PBEsol ΔSCF on r²SCAN+rVV10 geometries run on a-SiO2 with F coverage of 4.1 nm⁻², O atom (bonded to H and P; donating an H bond to F) of intact adsorbed BuPO3H2, coverage 0.69 per nm² (remark: its lab check passed, but had no case like this; one small patch, and a learned potential made the glass; the surface is metastable, as it has a lower form) finished: O 1s core ionization energy (relative to the vacuum level of the surface with no adsorbate, calibrated using one experimental peak) = 540.31 eV, binding energy offset of the oxygen 1s photoemission peak from the substrate's own peak = 1.53 eV
r²SCAN ΔSCF on r²SCAN+rVV10 geometries run on monoclinic HfO2(001) hydroxylated to 7.6 bridged OH groups/nm², surface O atom (bonded to 2 Hf, and to Ta of the adsorbate; 0.1 Å below the adsorbate-free surface's top heavy atom) beside the adsorbed product of the step O-H* + Ta(NMe2)5 → O-Ta(NMe2)4* + HNMe2, coverage 0.95 per nm² (remark: its lab check passed, but had no case like this; the product may have lower forms) finished: O 1s core ionization energy (relative to the vacuum level of the surface with no adsorbate, calibrated using one experimental peak) = 534.76 eV, binding energy offset of the oxygen 1s photoemission peak from the substrate's own peak = -0.54 eV, initial-state contribution to the O 1s core-level shift relative to the substrate peak = -0.51 eV, relaxation contribution to the O 1s chemical shift with respect to the substrate peak = -0.03 eV
HSE06 ΔSCF on r²SCAN+rVV10 geometries run on hydroxylated α-Al2O3(0001), with 15.3 bridging OH per nm², surface O atom (bonded to 2 Al, and to W of the adsorbate; level with the adsorbate-free surface's top heavy atom) beside the adsorbed product of the step O-H* + O-WCl4* → (O)2WCl3* + HCl (earlier: WCl5 binds at O-H and loses Cl as HCl), coverage 0.73 per nm² (remark: its lab check passed, but had no case like this; the product may have lower forms) finished: O 1s core ionization energy (relative to the vacuum level of the surface with no adsorbate, calibrated using one experimental peak) = 534.24 eV, binding energy offset of the oxygen 1s photoemission peak from the substrate's own peak = 0.09 eV